According to ωB97M-V//ωB97X-D3(BJ), gaseous HfCl2(NH3) (name: amminedichlorohafnium) (remark: not checked against measurements; spin-contaminated) has an IE_v of 6.43 eV, an adiabatic ionization energy (AIE) of 5.84 eV, an EA_v of 0.49 eV, an adiabatic electron affinity of 0.58 eV and an anion VDE of 0.73 eV.

According to r2SCAN-D4//ωB97X-D3(BJ), gaseous SnCl3(NHMe) (name: trichloro(methylamido)tin) (remark: not checked against measurements) has an IE_v of 9.44 eV, an EA_v of 0.65 eV, an adiabatic electron affinity of 2.16 eV and an anion VDE of 3.42 eV.

According to r2SCAN-D4//ωB97X-D3(BJ), gaseous ZrH2 (name: zirconium dihydride) (remark: not checked against measurements) has an IE_v of 7.21 eV, an adiabatic ionization energy (AIE) of 7.15 eV, an EA_v of 0.59 eV, an adiabatic electron affinity of 0.63 eV and an anion VDE of 0.70 eV.

According to B2GP-PLYP-D3(BJ)//ωB97X-D3(BJ), gaseous GeH2Me2 (name: dimethylgermane) (remark: not checked against measurements) has an IE_v of 10.68 eV and an adiabatic ionization energy (AIE) of 9.58 eV.